Computed values

r2SCAN+rVV10 predicts that WSi2N4 on Mo0.25W0.75S2 has a binding energy of 20.49 meV/Å², a spacing of 3.36 Å and an interface dipole of -0.114 eV.
r2SCAN+rVV10 with HSE06 band edges gives a film of dizirconium silicide (001) on silver oxide (100) (remark: this method failed a lab check: a barrier's change between two metals on one substrate) an electron barrier of -0.09 eV and a hole barrier of 1.12 eV.